Computed values

interstitial H in a-InGaZnO4 at a reduced density of 5.24 g/cm³, mean of the values at the individual sites
functional: HSE
remark: a learned potential made the glass; not checked against measurements; some of its traps are shallow in r2SCAN, and may ionise in a larger cell
reaction energy ΔE for converting the hydride to OH beside two trapped electrons in the -1 charge state: -0.64 eV

interstitial H in amorphous In-Ga oxide (In:Ga = 1:1), mean over sites
functional: DD-PBE0
remark: a learned potential made the glass; not checked against measurements; some of its traps are shallow in r2SCAN, and may ionise in a larger cell
reaction energy ΔE for converting the hydride to OH beside two trapped electrons in the -1 charge state: -0.39 eV

interstitial H in a non-crystalline In-Ga-Zn mixed oxide (In:Ga:Zn = 2:1:1 by moles of metal), mean of the values at the individual sites
functional: DD-PBE0
remark: a learned potential made the glass; not checked against measurements; some of its traps are shallow in r2SCAN, and may ionise in a larger cell
reaction energy ΔE for converting the hydride to OH beside two trapped electrons in the -1 charge state: -0.46 eV

interstitial H in amorphous Ga-Zn oxide (Ga:Zn = 2:1), mean over sites
functional: DD-PBE0
remark: a learned potential made the glass; not checked against measurements; some of its traps are shallow in r2SCAN, and may ionise in a larger cell
reaction energy ΔE for converting the hydride to OH beside two trapped electrons in the -1 charge state: -0.11 eV

interstitial H in a non-crystalline In-Ga-Zn mixed oxide (In:Ga:Zn = 1:1:2 by moles of metal), mean of the values at the individual sites
functional: HISS
remark: a learned potential made the glass; not checked against measurements; some of its traps are shallow in r2SCAN, and may ionise in a larger cell
reaction energy ΔE for converting the hydride to OH beside two trapped electrons in the -1 charge state: -0.24 eV

interstitial H in a non-crystalline In-Ga-Zn mixed oxide (In:Ga:Zn = 1:2:1 by moles of metal), mean of the values at the individual sites
functional: HSE06 (relaxed in HSE06)
remark: a learned potential made the glass; not checked against measurements; some of its traps are shallow in r2SCAN, and may ionise in a larger cell
reaction energy ΔE for converting the hydride to OH beside two trapped electrons in the -1 charge state: -0.28 eV

interstitial H in a non-crystalline In-Ga-Zn mixed oxide (In:Ga:Zn = 2:1:3 by moles of metal), mean of the values at the individual sites
functional: HSE
remark: a learned potential made the glass; not checked against measurements; some of its traps are shallow in r2SCAN, and may ionise in a larger cell
reaction energy ΔE for converting the hydride to OH beside two trapped electrons in the -1 charge state: -0.51 eV

H at an interstitial site in amorphous In-Ga oxide (In:Ga = 1:5 at. ratio), mean of the values at the individual sites
functional: r²SCAN
remark: a learned potential made the glass; not checked against measurements; some of its traps are shallow in r2SCAN, and may ionise in a larger cell
reaction energy ΔE for converting the hydride to OH beside two trapped electrons in the -1 charge state: -0.24 eV

H at an interstitial site in amorphous In-Ga oxide (In:Ga = 3:1 at. ratio), mean of the values at the individual sites
functional: HSE
remark: a learned potential made the glass; not checked against measurements; some of its traps are shallow in r2SCAN, and may ionise in a larger cell
reaction energy ΔE for converting the hydride to OH beside two trapped electrons in the -1 charge state: -0.52 eV